{"formula": "individual chromium adatom on the surface of monolayer 1T-PtS2", "xc": "r2SCAN+rVV10", "remark": "this method missed its lab check on barriers", "E_a for hopping along the fast-diffusion direction [eV]": 0.267}
{"formula": "cubic C", "sg": "Fd-3m", "case": "S_C-O_C associate, in its lowest form at each charge", "xc": "DD-r2SCAN", "ε(2+/+) − E_v [eV]": 1.27, "pressure derivative of the (+2/+1) level position above the valence-band maximum [meV/GPa]": 8, "pressure derivative of the (+2/+1) level depth below the conduction-band minimum [meV/GPa]": -3}
{"formula": "Ge(C6H4O2)2(OH)(H2O)⁻ (aq)", "case": "octahedral, singlet, ligand bound by 4 phenolic O; ligand, in any protonation state: catecholate", "xc": "ωB97M-V/SMD//B3LYP-D4 with 12 explicit outer waters", "total charge on the outer waters from IAO population analysis [e]": -0.17}
{"formula": "fluorine-terminated rutile SnO2(110) at 9.3 F nm⁻²", "case": "reaction Sn* + 4 F* + 3 Htfac(g) → Sn vacancy + SnF(tfac)3(g) + 3 HF(g) (tfac = trifluoroacetylacetonate) at a top Sn atom (originally bonded to 5 O and 1 F), 1.29 nm² cell", "xc": "ωB97M-V//r2SCAN+rVV10", "remark": "r2SCAN+rVV10 missed its lab check on which materials etch; sensitive to the slab's thickness", "overall reaction energy per atom removed [eV]": 5.42}
{"formula": "amorphous multicomponent oxide with In, Ga and Zn cations in a mole ratio of 10:1:1", "case": "O atom (neighbours In at 2.15 Å (which has 5 O), In at 2.15 Å (5 O), In at 2.16 Å (5 O), In at 2.26 Å (6 O)), defect-free, quenched sample 5, 1 eV broadening, energy scale calibrated to ZnO's measured peak", "xc": "LAK with a full core hole on r2SCAN geometries", "remark": "not checked against measurements; a learned potential made the glass", "O K-edge absorption intensity at the top of peak 1 of 2 (as a cross section) [Mb]": 1.14, "O K-edge absorption cross section at the 2nd of 2 peaks [Mb]": 0.66}
{"formula": "reaction Si2H6* → 2 SiH3* on Ni/Si-terminated NiSi(010) (axes b < a < c)", "xc": "harmonic transition-state theory on RPBE//rev-vdW-DF2", "remark": "a pose with a barely broken bond is lower", "log10 of the reverse rate constant in s⁻¹ at 300 °C, per site at unit coverages": 6.1}
{"formula": "the gas-phase protolysis TaH(CH3)2Cl2 + H2 → TaH2(CH3)Cl2 + CH4", "xc": "transition-state theory with Eckart tunneling on ωB97M-V//ωB97X-D3(BJ)", "remark": "this method missed its lab check on rates", "common logarithm of the high-pressure limiting rate coefficient in cm³ molecule⁻¹ s⁻¹ at 100 °C": -25.8, "common logarithm of the high-pressure limiting rate coefficient in cm³ molecule⁻¹ s⁻¹ at 200 °C": -23.0, "common logarithm of the high-pressure limiting rate coefficient in cm³ molecule⁻¹ s⁻¹ at 300 °C": -21.1, "common logarithm of the high-pressure limiting rate coefficient in cm³ molecule⁻¹ s⁻¹ at 400 °C": -19.8}
{"formula": "h-BN", "sg": "P63/mmc", "case": "N on B's site next to interstitial H, at the measured lattice, charge +1", "xc": "r2SCAN meta-GGA", "Bader atomic charge at a single N site (distance to defect centre: 0.5 Å) [e]": -0.18, "mean QTAIM charge q(N) of 3 atoms 1.7 Å from the centre of the defect [e]": -1.38, "Bader atomic charge at a single N site (distance to defect centre: 2.4 Å) [e]": -2.20, "mean QTAIM charge q(B) of 6 atoms 2.7 Å from the centre of the defect [e]": 2.22, "Bader atomic charge at a single B site (distance to defect centre: 2.8 Å) [e]": 2.21, "mean QTAIM charge q(B) of 2 atoms 2.9 Å from the centre of the defect [e]": 2.21}
{"formula": "reaction of adsorbed Mo(CH2CHCHCH2)3 with adsorbed O to give adsorbed Mo(CH2CHCHCH2)2 and adsorbed CH2CHCH(CH2)O on Mo(110) pre-covered with 9.1 O atoms per nm²", "case": "1.75 nm² cell", "xc": "harmonic transition-state theory on rev-vdW-DF2", "remark": "this method missed its lab check on clean surfaces' barriers; the barrier may be too high, as the path starts above the reactants' lowest state; the layer rearranges into a higher form than its reference, and a lower one may exist; only an estimate, as no saddle converged; may be too fast, as any rise to the separated fragments isn't counted", "log10(k_f/s⁻¹) at 200 °C, per site at unit coverages": -22.8, "log10(k_f/s⁻¹) at 300 °C, per site at unit coverages": -16.1, "log10(k_f/s⁻¹) at 400 °C, per site at unit coverages": -11.4}
{"formula": "amorphous ZrO2 between Pt(111) electrodes", "case": "O atom (bonded to 4 Zr at 2.07 to 2.43 Å; 3.7 Å into the amorphous ZrO2 from the electrode's outer plane) in a stack", "xc": "r2SCAN ΔSCF", "remark": "atoms' shifts narrowly missed their lab check; one small model of the interface; the shift's zero is unsure by a few tenths of an eV", "O 1s peak shift toward higher binding energy from the average position in a-ZrO2 at 3 to 5.5 Å from the metal surface [eV]": 0.89}
{"formula": "amorphous In-Ga mixed oxide with a molar In-to-Ga ratio of 1:1", "case": "In atom (bonded to 5 O; to 6 O without the defect; 3.81 Å from the defect) at an O vacancy holding two H (charge 0; as two H on metals; the missing O was bonded to 3 In and 1 Ga; nearest metals In at 1.9 Å, In at 2.1 Å, Ga at 2.4 Å, In at 2.5 Å and In at 3.9 Å)", "xc": "r2SCAN meta-GGA", "remark": "such values missed their lab check, which had only other elements; a learned potential made the glass", "nuclear quadrupole interaction constant C_Q(¹¹⁵In) [MHz]": 373, "η_Q": 0.60}
{"formula": "wurtzite AlN", "case": "V_Al-Sc_Al associate, charge -2, spin 1/2, about C1 symmetry, nucleus: Al with 4 N at 1.86 to 1.89 Å, 1.89 Å from the atom with the most spin", "xc": "HSE06 hybrid DFT", "aluminum-27 nuclear quadrupole coupling eQV_zz/h [MHz]": -4.51, "quadrupolar asymmetry parameter η_Q": 0.89, "Voronoi spin population of the atom [electrons]": 0.003, "N_s↑ − N_s↓ in the atom's PAW sphere [electrons]": -0.003, "PAW-sphere p spin population of the atom [electrons]": -0.005, "d-orbital spin population in the atom's PAW sphere [electrons]": 0.005}
{"formula": "single interstitial Ga atom in a-Ta39Al14N47", "case": "relaxed from the largest voids, mean over sites", "xc": "r2SCAN meta-GGA", "remark": "not checked against measurements; a learned potential made the glass", "heat of solution relative to bulk Ga [eV]": 1.80}
{"formula": "monoclinic HfO2", "case": "Sc_Hf-S_O associate, in its lowest form at each charge", "xc": "DD-r2SCAN", "remark": "not checked against measurements", "lowest principal value of the force dipole tensor at defect charge q = -1, Fermi level at the top of the valence band (positive when it dilates the crystal) [eV]": -2.0, "middle principal elastic dipole moment at charge -1, Fermi level at VBM (sign convention: positive expands the crystal) [eV]": 11.5, "largest eigenvalue of the defect force-dipole tensor at charge -1, with the Fermi level at the valence band edge (positive when the defect expands the lattice) [eV]": 22.3}
{"formula": "V_O + H near the interface of o-Hf0.5Zr0.5O2(100) on amorphous SiO2", "case": "5.9 Å into the orthorhombic Hf0.5Zr0.5O2 from interface 1", "xc": "HSE06 hybrid DFT", "remark": "one site in one model; the passivant doesn't stay bonded at the defect; a nearby site is lower; a lower state of another sort isn't counted; its depth differs with its charge; not checked against measurements", "binding energy (positive if bound) relative to interstitial H 6.2 Å into the orthorhombic Hf0.5Zr0.5O2 (Fermi level at the VBM of orthorhombic Hf0.5Zr0.5O2) [eV]": -0.18}
{"formula": "cubic Mg3CdTe4", "sg": "P-43m", "case": "Pb_Cd center, an ordered alloy", "xc": "HSE06 hybrid DFT", "remark": "a charge may not be stable", "highest stable charge state [e]": 2}